{"compound": "cubic MoSi (molybdenum silicide)", "space_group": "Pm-3m, cubic", "method": "GW (G₀W₀@PBE)", "electronic density of states near the Fermi level (within about 0.2 eV) [states/eV per atom]": 1.168, "mean Fermi speed [10⁵ m/s]": 4.318}
{"compound": "rhombohedral Ti₆GaO (titanium gallium oxide)", "space_group": "R-3, rhombohedral", "method": "rev-vdW-DF2", "electronic density of states near the Fermi level (within about 0.2 eV) [states/eV per atom]": 0.936}
{"compound": "cubic Ag-Ga compound Ag₃Ga", "space_group": "Pm-3m, cubic", "system": "ε_biax = +0.8% in the (111) plane", "method": "r2SCAN", "electronic density of states near the Fermi level (within about 0.2 eV) [states/eV per atom]": 0.303, "mean Fermi speed [10⁵ m/s]": 11.90, "ΔE vs. the undeformed cell [meV atom⁻¹]": 1.070, "mean in-plane normal stress in the tension-positive convention [GPa]": 1.119}
{"compound": "hexagonal AsAuC₂Hf₄", "space_group": "P-6m2, hexagonal", "method": "HSE06", "electronic density of states near the Fermi level (within about 0.2 eV) [states/eV per atom]": 0.349}
{"compound": "tetragonal Mg-Y-Au compound Mg₃YAu₄", "space_group": "P4/mmm, tetragonal", "system": "constrained to the Mg₃YPd₄ lattice", "method": "r2SCAN", "electronic density of states near the Fermi level (within about 0.2 eV) [states/eV per atom]": 0.376}
{"compound": "orthorhombic V-W-Ir-Ni compound VWIrNi", "space_group": "Pmmm, orthorhombic", "method": "PBEsol", "electronic density of states near the Fermi level (within about 0.2 eV) [states/eV per atom]": 0.588, "mean Fermi speed [10⁵ m/s]": 4.702, "GH [GPa]": 140.6, "Hill-averaged Young's modulus [GPa]": 364.0, "Drude plasma energy ħω_p averaged over directions [eV]": 5.660, "orientation-averaged ρλ product [10⁻¹⁶ Ω m²]": 8.784}
{"compound": "orthorhombic Mo-Ni compound MoNi", "space_group": "Pmma, orthorhombic", "system": "+2.25% [001]/[100] shear strain", "method": "r2SCAN", "electronic density of states near the Fermi level (within about 0.2 eV) [states/eV per atom]": 0.842, "mean Fermi speed [10⁵ m/s]": 3.368, "ΔE vs. the undeformed cell [meV atom⁻¹]": 2.285, "shearing stress [GPa]": 2.499}
{"compound": "trigonal YScAu₂Ge₂ (yttrium scandium gold germanide)", "space_group": "P3m1, trigonal", "system": "ε_biax = +0.8% in the (0001) plane", "method": "HSE06", "remark": "doubtful: the average over energy may be far from the value at the Fermi level itself, and can even change the other way", "electronic density of states near the Fermi level (within about 0.2 eV) [states/eV per atom]": 0.182}
{"compound": "trigonal Ti₂S (titanium sulfide)", "space_group": "P-3m1, trigonal", "system": "constrained to the Hf₂S lattice", "method": "LAK", "electronic density of states near the Fermi level (within about 0.2 eV) [states/eV per atom]": 0.548, "mean Fermi speed [10⁵ m/s]": 2.194}
{"compound": "tetragonal Sr-Al compound SrAl₂", "space_group": "P4/nmm, tetragonal", "method": "HSE06", "electronic density of states near the Fermi level (within about 0.2 eV) [states/eV per atom]": 0.166}
{"compound": "CrB-type YCo", "space_group": "Cmcm", "method": "r2SCAN+SOC", "electronic density of states near the Fermi level (within about 0.2 eV) [states/eV per atom]": 0.981, "mean Fermi speed [10⁵ m/s]": 1.767}
{"compound": "BeCdGe2Bi4", "space_group": "I-4", "method": "r2SCAN+SOC", "electronic density of states near the Fermi level (within about 0.2 eV) [states/eV per atom]": 0.127}